Simulation summary

ZnSb2O6 (space group P42/mnm), at 300 K
functional: r²SCAN
a-axis lattice thermal conductivity: 19 W/(m K)
LTC along the b-axis: 19 W/(m K)
phonon thermal conductivity parallel to c: 20 W/(m K)

Ca2GaAlO5 (space group #46), at 600 K
functional: r²SCAN
a-axis lattice thermal conductivity: 3.2 W/(m K)
LTC along the b-axis: 3.0 W/(m K)
phonon thermal conductivity parallel to c: 3.3 W/(m K)

orthorhombic Ru2Ge3, at 600 K
functional: r²SCAN
a-axis lattice thermal conductivity: 1.5 W/(m K)
LTC along the b-axis: 1.6 W/(m K)
phonon thermal conductivity parallel to c: 1.6 W/(m K)

BiInSe2 (space group #160), at 300 K
functional: r2SCAN+rVV10
a-axis lattice thermal conductivity: 1.2 W/(m K)
LTC along the b-axis: 1.2 W/(m K)
phonon thermal conductivity parallel to c: 0.50 W/(m K)

DyFeO3 (space group #62), at 600 K
functional: r2SCAN+U
a-axis lattice thermal conductivity: 2.9 W/(m K)
LTC along the b-axis: 2.8 W/(m K)
phonon thermal conductivity parallel to c: 3.0 W/(m K)

ZrP2Se6 (space group #146), at 300 K
functional: r2SCAN+rVV10
a-axis lattice thermal conductivity: 2.8 W/(m K)
LTC along the b-axis: 2.8 W/(m K)
phonon thermal conductivity parallel to c: 0.82 W/(m K)

benitoite (BaTiSi3O9), at 300 K
functional: r²SCAN
a-axis lattice thermal conductivity: 2.5 W/(m K)
LTC along the b-axis: 2.5 W/(m K)
phonon thermal conductivity parallel to c: 4.4 W/(m K)

rhombohedral Fe3B7O13Cl, at 300 K
functional: r2SCAN+U
κ_lat: 9.8 W/(m K)
lattice thermal conductivity κ_pure of isotopically pure material: 9.9 W/(m K)
lattice thermal conductivity κ_L for 100 nm grains: 5.1 W/(m K)
thermal diffusivity of the lattice: 4.1 mm²/s
constant-volume heat capacity: 2.40 MJ/(m³ K)
mode-heat-capacity-weighted average anharmonic linewidth as a percentage of frequency: 0.93

MnCu7 (space group Fm-3m), at 600 K
functional: r²SCAN
remark: metallic, and in good metals electrons carry most of the heat; by PBEsol, their part is 86 W/(m K) at 300 K; the lattice part leaves out scattering by electrons, so may be too high
κ_lat: 3.3 W/(m K)
lattice thermal conductivity κ_pure of isotopically pure material: 3.3 W/(m K)
lattice thermal conductivity κ_L for 100 nm grains: 3.1 W/(m K)
thermal diffusivity of the lattice: 0.96 mm²/s
constant-volume heat capacity: 3.43 MJ/(m³ K)
mode-heat-capacity-weighted average anharmonic linewidth as a percentage of frequency: 4.0

MgTi2O5 (space group Cmcm), at 600 K
functional: r²SCAN
a-axis lattice thermal conductivity: 3.1 W/(m K)
LTC along the b-axis: 2.0 W/(m K)
phonon thermal conductivity parallel to c: 2.5 W/(m K)

La4Ga2O9 cuspidine, at 300 K
functional: r²SCAN
a-axis lattice thermal conductivity: 1.9 W/(m K)
LTC along the b-axis: 1.5 W/(m K)
phonon thermal conductivity parallel to c: 1.7 W/(m K)

CsTiBr3 (space group C2/m), at 300 K
functional: r2SCAN+U+rVV10
κ_lat: 0.84 W/(m K)
lattice thermal conductivity κ_pure of isotopically pure material: 0.85 W/(m K)
lattice thermal conductivity κ_L for 100 nm grains: 0.77 W/(m K)
thermal diffusivity of the lattice: 0.67 mm²/s
constant-volume heat capacity: 1.25 MJ/(m³ K)
mode-heat-capacity-weighted average anharmonic linewidth as a percentage of frequency: 4.2

La3MnGaS7 (space group P63), at 600 K
functional: r²SCAN
κ_lat: 1.0 W/(m K)
lattice thermal conductivity κ_pure of isotopically pure material: 1.0 W/(m K)
lattice thermal conductivity κ_L for 100 nm grains: 0.85 W/(m K)
thermal diffusivity of the lattice: 0.59 mm²/s
constant-volume heat capacity: 1.76 MJ/(m³ K)
mode-heat-capacity-weighted average anharmonic linewidth as a percentage of frequency: 6.0

Ca2V3O8 (space group #173), at 300 K
functional: r2SCAN+U
a-axis lattice thermal conductivity: 3.3 W/(m K)
LTC along the b-axis: 3.3 W/(m K)
phonon thermal conductivity parallel to c: 2.3 W/(m K)

Ca2LaInTe4 (space group #10), at 300 K
functional: r2SCAN+rVV10
κ_lat: 2.7 W/(m K)
lattice thermal conductivity κ_pure of isotopically pure material: 2.8 W/(m K)
lattice thermal conductivity κ_L for 100 nm grains: 2.0 W/(m K)
thermal diffusivity of the lattice: 2.3 mm²/s
constant-volume heat capacity: 1.19 MJ/(m³ K)
mode-heat-capacity-weighted average anharmonic linewidth as a percentage of frequency: 1.8

Ca4NF5 (space group Immm), at 600 K
functional: r²SCAN
κ_lat: 2.4 W/(m K)
lattice thermal conductivity κ_pure of isotopically pure material: 2.4 W/(m K)
lattice thermal conductivity κ_L for 100 nm grains: 2.2 W/(m K)
thermal diffusivity of the lattice: 0.90 mm²/s
constant-volume heat capacity: 2.68 MJ/(m³ K)
mode-heat-capacity-weighted average anharmonic linewidth as a percentage of frequency: 6.7

Sm3GaO6 (space group #36), at 600 K
functional: r²SCAN
a-axis lattice thermal conductivity: 2.6 W/(m K)
LTC along the b-axis: 2.3 W/(m K)
phonon thermal conductivity parallel to c: 3.2 W/(m K)

Bi2WO6 (space group Pca21), at 300 K
functional: r²SCAN
a-axis lattice thermal conductivity: 2.3 W/(m K)
LTC along the b-axis: 1.1 W/(m K)
phonon thermal conductivity parallel to c: 2.5 W/(m K)

BaFe(SO4)2 (space group #2), at 300 K
functional: r2SCAN+U
a-axis lattice thermal conductivity: 1.7 W/(m K)
LTC along the b-axis: 1.7 W/(m K)
phonon thermal conductivity parallel to c: 1.5 W/(m K)

Sr2ScGaSe5 (space group Cmc21), at 600 K
functional: r2SCAN+rVV10
a-axis lattice thermal conductivity: 1.9 W/(m K)
LTC along the b-axis: 0.64 W/(m K)
phonon thermal conductivity parallel to c: 0.85 W/(m K)

NiHf2S4 (space group #8), at 600 K
functional: r²SCAN
a-axis lattice thermal conductivity: 3.4 W/(m K)
LTC along the b-axis: 5.0 W/(m K)
phonon thermal conductivity parallel to c: 4.3 W/(m K)

KScO2 (space group #166), at 600 K
functional: r²SCAN
a-axis lattice thermal conductivity: 5.3 W/(m K)
LTC along the b-axis: 5.3 W/(m K)
phonon thermal conductivity parallel to c: 3.4 W/(m K)

LaY3S6 (space group P21/m), at 600 K
functional: r²SCAN
κ_lat: 1.8 W/(m K)
lattice thermal conductivity κ_pure of isotopically pure material: 1.8 W/(m K)
lattice thermal conductivity κ_L for 100 nm grains: 1.5 W/(m K)
thermal diffusivity of the lattice: 1.1 mm²/s
constant-volume heat capacity: 1.68 MJ/(m³ K)
mode-heat-capacity-weighted average anharmonic linewidth as a percentage of frequency: 3.4

LaBS3 (space group #33), at 300 K
functional: r²SCAN
a-axis lattice thermal conductivity: 1.1 W/(m K)
LTC along the b-axis: 1.6 W/(m K)
phonon thermal conductivity parallel to c: 2.1 W/(m K)